Calculated properties

Task: estimate the r²SCAN+U result for Rb2Pu2F7 (space group Cmmm).
Answer: μ0M 0.58 T and spin polarisation at the Fermi level 97 %

Q: What does r²SCAN give for Sc4CoPt3 (space group No. 139)?
A: The shear modulus of elasticity is 44.6 GPa, the elastic modulus is 120 GPa, the Poisson's ratio is 0.35, the density is 9.86 g/cm^3, the modulus of hydrostatic compression is 133 GPa and the universal elastic anisotropy (AU) is 0.85.

Task: estimate the r²SCAN result for TaFe2Pd8 (space group No. 12).
Answer: dNN(Fe–Pd) 2.60 Å and dNN(Ta–Pd) 2.70 Å

Task: estimate the r²SCAN result for Ba6EuCl2F12 (space group No. 174).
Answer: me* (∥ ab) 0.80 m0 and effective electron mass in the c direction 0.50 m0

Q: What does r²SCAN give for SrMgAu2Si2 (space group No. 164)?
A: The interband part of Im ε(ω) at a photon energy of 0.5 eV is 46, the interband part of Im ε(ω) at a photon energy of 0.75 eV is 25, the interband part of Im ε(ω) at a photon energy of 1 eV is 18, the interband part of Im ε(ω) at a photon energy of 1.25 eV is 16, the interband part of Im ε(ω) at a photon energy of 1.5 eV is 11 and the interband part of Im ε(ω) at a photon energy of 2 eV is 13.

Q: What does r²SCAN give for FeCoSn2 (space group No. 10)?
A: The mean Bader effective charge QB of Fe is 0.08 e, the mean Bader effective charge QB of Co is -0.31 e and the mean Bader effective charge QB of Sn is 0.12 e.

Q: What does r²SCAN give for YAg2ScS4 (space group No. 10)?
A: The r2SCAN gap without SOC is 1.76 eV.

Task: estimate the HSE06 result for CaY2Se2S2 (space group No. 10).
Answer: theoretical min. direct gap 2.35 eV and theoretical band gap with SOC 2.33 eV

Q: What does r²SCAN give for half-Heusler ErPtSb?
A: The VB1–VB2 splitting is 0.00 eV.

Task: estimate the r²SCAN result for Heusler ScCu2Ga.
Answer: dNN(Cu–Ga) 2.66 Å and dNN(Sc–Cu) 2.66 Å

Q: What does r²SCAN+rVV10 give for C11H11ClN4O2 (space group Cc)?
A: The Vzz at the Cl nucleus is 34.1 ×10²¹ V/m², the chlorine electric field gradient (EFG) asymmetry parameter is 0.13, the Cl quadrupolar coupling constant CQ (absolute value) is 67.4 MHz and the maximum chlorine nuclear quadrupole resonance (NQR) frequency is 33.8 MHz.

Q: What does HSE06 give for LaY5Te6 (space group No. 12)?
A: The theoretical electronic band gap is 0.00 eV.

Q: What does r²SCAN give for CaTaGe3 (space group No. 194)?
A: The CIELAB lightness L* is 76, the color coordinate a* is 3, the color parameter b* is 1 and the colour coordinate C* (CIELAB) is 3.

Task: estimate the HSE06 result for Cr6GaAl (space group Pm-3).
Answer: theoretical electronic band gap 0.00 eV

Task: estimate the r²SCAN result for strontium orthogermanate (space group No. 40).
Answer: electron DOS effective mass 0.41 m0, conduction-band effective DOS at room temperature 6.6e+18 per cm³, energy separation to the next conduction band 1.75 eV, hole effective mass mp* 1.4 m0, hole DOS effective mass 1.9 m0 and NV (300 K) 6.8e+19 per cm³

Task: estimate the r²SCAN+U result for NaCe(CO3)2 (space group No. 26).
Answer: E above hull 0.0 meV/atom and density 4.00 g/cm^3

Q: What does HSE06 give for SrBiF5 (space group No. 57)?
A: The theoretical min. direct gap is 6.92 eV, the theoretical band gap with SOC is 6.28 eV and the theoretical minimum direct band gap with spin-orbit coupling is 6.31 eV.

Task: estimate the r²SCAN+rVV10 result for ordered AuI0.5Br0.5 (space group No. 13).
Answer: average Bader volume of Au 26.2 Å^3, average Bader volume of I 37.2 Å^3 and average Bader volume of Br 31.7 Å^3

Q: What does r²SCAN shifted to the HSE06 gap give for K4CdPd3O8 (space group C2/m)?
A: The theoretical absorption threshold measured from the band-gap energy is 0.52 eV, the lowest photon energy with direct absorption coefficient α_dir ≥ 10 μm⁻¹ is 2.78 eV, the coefficient of direct absorption for 589 nm light is 0.00 per μm and the theoretical maximum power conversion efficiency of a 0.5 μm thick solar cell from direct absorption is 10.9 %.

Task: estimate the r²SCAN result for K3CaIrO6 (space group No. 167).
Answer: unscreened plasma frequency 0.79 eV, root-mean-square Fermi velocity 0.73 ×10⁵ m/s, electrical resistivity times electron MFP 68.7 ×10⁻¹⁶ Ω m², ħω_p,min 0.53 eV, maximum plasma frequency 1.14 eV and ρ × λ (best axis) 41.1 ×10⁻¹⁶ Ω m²

Q: What does r²SCAN give for Nb2Mo3 (space group No. 123)?
A: The CIELAB lightness L* is 80, the color coordinate a* is 1, the color parameter b* is 0.00 and the colour coordinate C* (CIELAB) is 1.

Q: What does r²SCAN give for Y3IrCu3 (space group No. 12)?
A: The shortest Cu–Cu distance is 2.52 Å, the dNN(Ir–Cu) is 2.53 Å, the dNN(Y–Cu) is 2.87 Å and the dNN(Y–Ir) is 2.87 Å.

Q: What does r²SCAN+rVV10 give for Tl3GdS3 (space group No. 11)?
A: The cell volume per atom is 28.8 Å^3/atom.

Q: What does r²SCAN+rVV10 give for TlNiS (space group No. 14)?
A: The total DOS at the Fermi energy calculated with SOC is 0.06 per eV per atom.